[r²SCAN] phi-In2Ag, substitutional Co on the Ag site (Co_Ag), site fraction 1/8 (remark: doubtful: the k-mesh, or the interpolation on it, may be too coarse): unit-cell parameter a = 6.810 Å, c-axis length = 5.654 Å